Compound	System	Method	Remark	Result
thermal ALD of RuAl on Al-terminated RuAl(100) from Ru(acac)2(CO)2, then AlH3(N(CH3)3)	doses: 10 Pa for 2 s then 100 Pa for 10 s, with 5 s purges, acac: acetylacetonate	a mean-field microkinetic model on RPBE//rev-vdW-DF2 (worse than guessing on published processes)	this model missed its lab check; the precursor already loosens a ligand as it lands; the model has no sink for the precursor's carbon, so any that stays limits growth; some by-products' volatility is assumed; no growth of RuAl, with solid C favoured; that may be false, as this functional puts deposition too far uphill	net growth per cycle of aluminum at a deposition temperature of 100 °C 0.0051 atoms/nm²
thermal ABC-type ALD of Al3Ta (A = TaCl5, B = Al(CH3)2Cl, C = H2) on Al-terminated Al3Ta(110)	doses: 10 Pa for 2 s then 100 Pa for 10 s then 100 Pa for 10 s, with 5 s purges	a mean-field microkinetic model on optB88-vdW//rev-vdW-DF2 (worse than guessing on published processes)	this model missed its lab check; saturation is unsure, as dense layers rebuild the surface; no growth of Al3Ta; that may be false, as this functional puts deposition too far uphill	net growth per cycle of aluminum at a deposition temperature of 100 °C -0.048 atoms/nm²; net growth per cycle of tantalum at a deposition temperature of 100 °C 0.029 atoms/nm²
thermal ALD of RhAl on Al/Rh-terminated RhAl(110) from Rh(Me-amd)(CO)2, then Al(CH3)3, then H2	doses: 10 Pa for 2 s then 100 Pa for 10 s then 100 Pa for 10 s, with 5 s purges, Me-amd: N,N'-dimethylacetamidinate	a mean-field microkinetic model on r²SCAN+rVV10//rev-vdW-DF2 (worse than guessing on published processes)	this model missed its lab check; growth from the precursor alone may be false; the precursor already loosens a ligand as it lands; the model has no sink for the precursor's carbon, so any that stays limits growth; unlimited, CVD-like growth from an endless supply of gas, off the film's composition, with solid Al2O3 favoured	net growth per cycle of aluminum at a deposition temperature of 100 °C 0.00 atoms/nm²; net growth per cycle of rhodium at a deposition temperature of 100 °C 1.2 atoms/nm²; net growth per cycle of aluminum at a deposition temperature of 200 °C 0.018 atoms/nm²; net growth per cycle of rhodium at a deposition temperature of 200 °C 360 atoms/nm²
thermal ALD of TiAl on Al-terminated γ-TiAl(110) from Ti(CH3CH(CH3)O)4, then Al(N(CH3)2)3, then H2	doses: 10 Pa for 2 s then 100 Pa for 10 s then 100 Pa for 10 s, with 5 s purges	a mean-field microkinetic model on RPBE//rev-vdW-DF2 (worse than guessing on published processes)	this model missed its lab check; the model has no sink for the precursor's carbon, so any that stays limits growth; saturation is unsure, as dense layers rebuild the surface; no growth of TiAl, with solid TiC favoured; that may be false, as this functional puts deposition too far uphill	net growth per cycle of aluminum at a deposition temperature of 200 °C 0.020 atoms/nm²; net growth per cycle of titanium at a deposition temperature of 200 °C 0.00 atoms/nm²
thermal ALD of Ni2Al3 on Al-terminated Ni2Al3(10-11) from Ni(tmeda)Cl2, then Al(N(CH3)2)3, then H2	doses: 10 Pa for 2 s then 100 Pa for 10 s then 100 Pa for 10 s, with 5 s purges, tmeda: tetramethylethylenediamine	a mean-field microkinetic model on rev-vdW-DF2 (worse than guessing on published processes)	this model missed its lab check; the precursor already loosens a ligand as it lands; the model has no sink for the precursor's carbon, so any that stays limits growth; no growth of Ni2Al3, with solid C favoured; that may be false, as this functional puts deposition too far uphill	net growth per cycle of aluminum at a deposition temperature of 100 °C 0.019 atoms/nm²; net growth per cycle of nickel at a deposition temperature of 100 °C 0.035 atoms/nm²
thermal ALD of CuAl on Al/Cu-terminated η2-CuAl(001) (axes b < c < a) from Cu(P(CH3)3)(acac), then AlCl3, then H2	doses: 10 Pa for 2 s then 100 Pa for 10 s then 100 Pa for 10 s, with 5 s purges, acac: acetylacetonate	a mean-field microkinetic model on RPBE//rev-vdW-DF2 (worse than guessing on published processes)	this model missed its lab check; growth from the precursor alone may be false; the model has no sink for the precursor's carbon, so any that stays limits growth; saturation is unsure, as dense layers rebuild the surface; no growth of CuAl, with solid C favoured; that may be false, as this functional puts deposition too far uphill; not yet steady	net growth per cycle of aluminum at a deposition temperature of 200 °C -0.016 atoms/nm²; net growth per cycle of copper at a deposition temperature of 200 °C -0.015 atoms/nm²